First-principles data

formula, space group, system, functional, remark, work function φ [eV]
ZrNb3C3, R3m, "(11-20) surface, 7.9 Å film", rMS-RPBEl, -, 3.14
K2NaZnF6, Fm-3m, "(110) surface, 5.9 Å film", r2SCAN meta-GGA, -, 7.64
MgHfAs2, R-3m, "(10-10) surface, 4.4 Å film", DFT-LDA, -, 4.75
(100)-oriented tetragonal Ti4NbN4 surface, I4/m, d_slab = 6.7 Å, r2SCAN meta-GGA, -, 2.85
(110)-oriented tetragonal MoFe4 surface, I4/m, d_slab = 13.5 Å, r2SCAN meta-GGA, doubtful, 3.89
(11-20)-oriented trigonal InSnBi surface, P3m1, d_slab = 8.5 Å, DFT (PBEsol), -, 4.10
(010)-oriented monoclinic YScFe2CGe2 surface, Cm, d_slab = 9.6 Å, r2SCAN meta-GGA, doubtful, 4.20
(11-20)-oriented rhombohedral Ba2PtPdGa6 surface, R-3m, d_slab = 9.8 Å, DFT (PBEsol), "doubtful: the cells may differ in a second way, such as a distortion that only some of them made, so their differences needn't come from the stated change", 3.90
BaFeRhAs2, I-4m2, "(100) surface, 4.0 Å film", PBEsol+SOC, -, 4.38
Hf2Co6B, Fm-3m, "(111) surface, 17.2 Å film", N12, -, 4.50
(101)-oriented tetragonal Sc3Pt2In surface, P4/mmm, d_slab = 12.6 Å, vdW-DF2, -, 4.14
Cr2ZrS4, -, "(001) film, ca. 11 Å thick, in the ordered crystal's own setting", DFT (PBEsol), -, 4.49
Hf2ZrIrAu2Al3, Amm2, "(010) surface, 17.5 Å film", r2SCAN+SOC, -, 3.70
(001)-oriented monoclinic RhPt2Pd8 surface, C2/m, d_slab = 5.9 Å, r2SCAN+SOC, -, 5.00
CaScSe2, -, "(100) film, approximately 8 Å thick, {110} in cubic notation", DFT-LDA, -, 3.17
(100)-oriented tetragonal TaCo3 surface, I4/mmm, d_slab = 9.0 Å, r2SCAN meta-GGA, doubtful, 4.40